Computed values

1. TaSbO5 (I4mm, #107), under 10 GPa: PBEsol change in volume -7.553 %